Computed values

Ga5As3Se3 (Pmm2), N on Se's site, site 2h at 0.5 0.35 0.28 | r²SCAN+rVV10 with HSE06 band edges (remark: further charges may be stable) | transition level ε(0/1-) measured from the VBM 0.49 eV | transition level ε(0/1-) measured down from the CBM 0.98 eV
monoclinic lutetium bismuth oxide (LuBiO3) (C2/c, No. 15), vacant Bi site (Va_Bi) | r²SCAN with HSE06 band edges (remark: further charges may be stable) | transition level ε(1+/1-) measured from the VBM 1.04 eV | transition level ε(1+/1-) measured down from the CBM 3.06 eV | transition level ε(1-/2-) measured from the VBM 1.13 eV | transition level ε(1-/2-) measured down from the CBM 2.97 eV | transition level ε(2-/3-) measured from the VBM 1.24 eV | transition level ε(2-/3-) measured down from the CBM 2.86 eV
CrVO4-type InPO4 (Cmcm), interstitial O | DD-RSH-CAM (remark: further charges may be stable) | transition level ε(0/2-) measured from the VBM 5.13 eV | transition level ε(0/2-) measured down from the CBM 1.49 eV
orthorhombic ZnSeO3 (Pnma, No. 62), vacant O site (Va_O), Wyckoff position 8d at (0.19, 0.08, 0.37) | r²SCAN with HSE06 band edges (remark: further charges may be stable) | transition level ε(2+/1+) measured from the VBM 1.60 eV | transition level ε(2+/1+) measured down from the CBM 3.58 eV | transition level ε(1+/0) measured from the VBM 2.02 eV | transition level ε(1+/0) measured down from the CBM 3.15 eV | transition level ε(0/2-) measured from the VBM 3.31 eV | transition level ε(0/2-) measured down from the CBM 1.86 eV
orthorhombic Y2TeSe2 (Immm, No. 71), vacant Se site (Va_Se) | r²SCAN+rVV10 with HSE06 band edges (remark: further charges may be stable) | transition level ε(2+/1+) measured from the VBM 1.25 eV | transition level ε(2+/1+) measured down from the CBM 0.89 eV | transition level ε(1+/0) measured from the VBM 1.82 eV | transition level ε(1+/0) measured down from the CBM 0.31 eV
PKU-5 (Al4B6O15), Ho on Al's site, site 9b at 0.02 0.77 0.06 | r²SCAN with HSE06 band edges (remark: 4f levels left out) | transition level ε(1+/0) measured from the VBM 1.23 eV | transition level ε(1+/0) measured down from the CBM 6.53 eV | transition level ε(0/2-) measured from the VBM 6.54 eV | transition level ε(0/2-) measured down from the CBM 1.22 eV | transition level ε(2-/4-) measured from the VBM 7.36 eV | transition level ε(2-/4-) measured down from the CBM 0.40 eV
orthorhombic ZnGaON (Pca21, No. 29), Li at the Zn position (Li_Zn) | r²SCAN with HSE06 band edges (remark: further charges may be stable) | transition level ε(0/1-) measured from the VBM 0.89 eV | transition level ε(0/1-) measured down from the CBM 1.78 eV
monoclinic SrTiSiO5 (C2/c, No. 15), Al at the Ti position (Al_Ti) | hybrid DFT (HSE06) (remark: further charges may be stable) | transition level ε(1+/1-) measured from the VBM 1.20 eV | transition level ε(1+/1-) measured down from the CBM 3.32 eV
wurtzite AlN (P63mc), Li on Al's site next to Ti on Al's site | DFT (r2SCAN) | transition level ε(1+/0) measured from the VBM 0.15 eV | transition level ε(0/1-) measured from the VBM 0.86 eV | transition level ε(1-/2-) measured from the VBM 4.24 eV
tetragonal barium zirconium nitride (BaZrN2) (P4/nmm, No. 129), Ba antisite on the Zr site (Ba_Zr) | hybrid DFT (HSE06) | transition level ε(1-/2-) measured from the VBM 1.42 eV | transition level ε(1-/2-) measured down from the CBM 0.65 eV
SrAl2S4 (Fddd), interstitial H | r²SCAN with HSE06 band edges | transition level ε(1+/1-) measured from the VBM 2.41 eV | transition level ε(1+/1-) measured down from the CBM 2.40 eV
LiGeBO4 (I-4), Si on B's site | DD-RSH-CAM | transition level ε(1+/1-) measured from the VBM 7.09 eV | transition level ε(1+/1-) measured down from the CBM 2.17 eV